DFT results

Calculations on Be(CN)2 (space group P4_2nm) with the Bethe-Salpeter equation for an X-ray absorption spectrum (on r2SCAN's bands) yield a cross-section at the first peak of the Be K edge by the Bethe-Salpeter equation of 3.800 Mb.